* rutile SnO2 in P42/mnm: DFT (PBEsol) (remark: doubtful) mean clamped-ion dielectric constant 4.637, n$_∞$ (orientational average) 2.153 [experiment: electronic permittivity = 4.1 (approximate value), refractive index = 2.006 (rutile)]
* ordered Sc$_{0.6}$In$_{0.4}$N in Immm, No. 71, (100) in-plane biaxial strain of +3%, no out-of-plane cell relaxation: DFT (PBEsol) (remark: doubtful) mean clamped-ion dielectric constant 10.47, n$_∞$ (orientational average) 3.236
* rock salt KCl: DFT (PBEsol) mean clamped-ion dielectric constant 2.385, n$_∞$ (orientational average) 1.544, birefringence n$_∥$ − n$_⊥$ relative to the optic axis 0.000 [experiment: electronic permittivity = 2.13 (NaCl structure, square of refractive index), refractive index = 1.49 (at 1064 nm)]
* AuVF$_6$ in R$\bar{3}$, No. 148: DFT (PBEsol) (remark: doubtful) mean clamped-ion dielectric constant 10.80, n$_∞$ (orientational average) 3.286
* ordered GaP$_{0.5}$As$_{0.5}$ in Cm, No. 8, under biaxial strain of +1% in the (010) plane: DFT (PBEsol) (remark: doubtful) mean clamped-ion dielectric constant 12.31, n$_∞$ (orientational average) 3.509
* HfZrO$_2$Se$_2$ in Pmm2, No. 25, at 2 GPa: DFT (PBEsol) (remark: doubtful) mean clamped-ion dielectric constant 10.48, n$_∞$ (orientational average) 3.238
* MgPbSSe in P$\bar{6}$m2, No. 187, (0001) in-plane biaxial strain of +1.6%, no out-of-plane cell relaxation: DFT (PBEsol) (remark: doubtful) mean clamped-ion dielectric constant 10.49, n$_∞$ (orientational average) 3.238
* Ag$_2$UO$_4$ in Cmmm, No. 65: DFT (r2SCAN) (remark: doubtful) mean clamped-ion dielectric constant 5.029, n$_∞$ (orientational average) 2.242
* Rb2Sn2O3 in R-3m, +2.4% shear strain between [1-100] and [0001]: DFT (PBEsol) (remark: doubtful) mean clamped-ion dielectric constant 5.252, n$_∞$ (orientational average) 2.292
* Li2CdSiSe2Te2 in Fmm2: DFT (PBEsol) (remark: doubtful) mean clamped-ion dielectric constant 6.771, n$_∞$ (orientational average) 2.602
* CsLaOTe in R3m: DFT (PBEsol) (remark: doubtful) mean clamped-ion dielectric constant 6.640, n$_∞$ (orientational average) 2.577
* KBaP in F-43m: DFT (PBEsol) (remark: doubtful) mean clamped-ion dielectric constant 6.179, n$_∞$ (orientational average) 2.486
* Ba$_3$AsClBr$_2$ in P4/mmm, No. 123: DFT (PBEsol) (remark: doubtful) mean clamped-ion dielectric constant 5.695, n$_∞$ (orientational average) 2.386